{"formula": "coherently strained Pd monolayer on Ru(0001)", "xc": "RPBE", "remark": "the added element's arrangement is assumed", "WF [eV]": 4.85}
{"formula": "Cu", "sg": "Fm3̄m", "case": "(9 9 1̄) facet, unreconstructed, vicinal to (110)", "xc": "DFT (PBEsol)", "remark": "not checked against measurements", "WF [eV]": 4.52}
{"formula": "(100) Ni₂Si surface", "sg": "Pnma", "case": "outer planes as cut: Ni/Ni/Ni/Si at depths of 0.0/0.4/1.1/1.3 Å, axes: 5.0 × 3.7 × 7.0 Å", "xc": "RPBE//rev-vdW-DF2", "remark": "not checked against measurements", "WF [eV]": 4.40, "measured": "Ni2Si (Pnma): work function 4.94 eV"}
{"formula": "Ir(111) with a 0.25 ML oxygen adlayer", "xc": "r²SCAN+rVV10", "remark": "the added element's arrangement is assumed", "WF [eV]": 5.73}
{"formula": "(112̄1) Al₃Ni₂ surface", "sg": "P3̄m1", "case": "outer planes as cut: Al/Al/Ni/Al at depths of 0.0/0.6/0.9/1.2 Å, axes: 4.0 × 4.0 × 4.9 Å", "xc": "RPBE//rev-vdW-DF2", "remark": "not checked against measurements", "WF [eV]": 4.08}
{"formula": "(101) Rh₂Si surface", "sg": "Pnma", "case": "outer planes as cut: Rh/Rh/Si/Si at depths of 0.0/0.2/0.5/1.5 Å, axes: 5.5 × 3.9 × 7.4 Å", "xc": "RPBE//rev-vdW-DF2", "remark": "not checked against measurements", "WF [eV]": 4.36}
{"formula": "AlNi", "sg": "Pm3̄m", "case": "(2 2 1̄) facet, unreconstructed, vicinal to (110), lowest-energy edge termination in PBEsol at midway chemical potentials, whose least coordinated atom is Al with 7 neighbours, with 0.5 more Al atoms per period than the crystal and its terraces would have", "xc": "RPBE on rescaled PBEsol geometries", "remark": "not checked against measurements", "WF [eV]": 4.36}
{"formula": "(100) SiTi surface", "sg": "Pnma", "case": "outer planes as cut: Si/Si/Ti/Ti at depths of 0.0/0.6/1.4/2.4 Å, axes: 6.5 × 3.6 × 5.0 Å", "xc": "RPBE//rev-vdW-DF2", "remark": "not checked against measurements", "WF [eV]": 4.85}
{"formula": "(701) Al surface", "sg": "Fm3̄m", "case": "unreconstructed, vicinal to (100)", "xc": "LDA on rescaled PBEsol geometries", "remark": "not checked against measurements", "WF [eV]": 4.37, "measured": "Al (Fm-3m): work function 4.41 eV"}
{"formula": "(201) ScSi surface", "sg": "Cmcm", "case": "axes: 4.0 × 9.9 × 3.7 Å", "xc": "r²SCAN+rVV10//rev-vdW-DF2", "remark": "not checked against measurements", "WF [eV]": 3.69}
{"formula": "CuAl", "sg": "C2/m", "case": "(201) surface, outer planes as cut: AlCu/Al/Al/Al2Cu at depths of 0.0/0.1/0.8/1.6 Å, axes: 12.1 × 4.1 × 6.9 Å", "xc": "r²SCAN+rVV10//rev-vdW-DF2", "remark": "not checked against measurements", "WF [eV]": 4.65}
{"formula": "CoSi₂(111) (bare, Si-Co-Si termination)", "xc": "r²SCAN on r²SCAN+rVV10 geometries", "WF [eV]": 5.29}
{"formula": "pseudomorphic Ag_2ML/Mo(110) surface", "xc": "DFT (PBEsol)", "remark": "the added element's arrangement is assumed", "WF [eV]": 4.57}